| Compound | Space group | System | Theory | Remark | Result |
|---|---|---|---|---|---|
| SrYNiO4 | I4mm | - | DFT (r2SCAN) | - | largest atomic moment 0.97 μB; magnetisation 0.00 T; size of the spin polarisation at Fermi level 0.00 %; lead of parallel spins over the best other order -4.5 meV per magnetic atom |
| Sr2Al | C2/m | - | DFT (r2SCAN) | the magnetic order is undecided | largest atomic moment 0.03 μB; magnetisation 0.02 T; size of the spin polarisation at Fermi level 9 % |
| Fe5AlSi4 | P4/mmm | - | DFT (r2SCAN) | - | spin polarisation of the current, negative for the minority spin 0.00 %; lowest plasma frequency of any direction 3.20 eV; highest plasma frequency of any direction 4.38 eV; resistivity times mean free path 19.1 10⁻¹⁶ Ω m²; resistivity times mean free path, along the best axis 16.3 10⁻¹⁶ Ω m²; resistivity times mean free path, along the worst axis 29.7 10⁻¹⁶ Ω m² |
| InAlO3 | C2/m | - | DFT (r2SCAN) | - | volume 11.8 Å³/atom |
| Zn4Ge3Se10 | I-42d | - | a photodiode's simulation (drift-diffusion, with HSE06's gap and AMSET on r²SCAN's bands) | - | photodiode bandwidth 29.46 GHz; bandwidth-efficiency product 28.48 GHz; saturation current density 5763.3 A/cm²; quantum efficiency at 470 nm 97 % |
| Ta3GaAl | Cmmm | - | r²SCAN+rVV10 | - | net moment 0.00 μB/atom |
| W2IrN (20-21) surface | P-6m2 | - | DFT (r2SCAN) | - | surface energy 3.21 J/m2 |
| ordered Sn0.5Ge0.5Se0.5S0.5 | P2_1/m | wavelength: 670, thickness: 2500, diameter: 30, bias: 5, gap: HSE06, bands: semilocal | a photodiode's simulation (drift-diffusion, with HSE06's gap and AMSET on r²SCAN's bands) | - | photodiode bandwidth 4.79 GHz; quantum efficiency at 670 nm 100 %; bandwidth-efficiency product 4.79 GHz; saturation current density 567.7 A/cm² |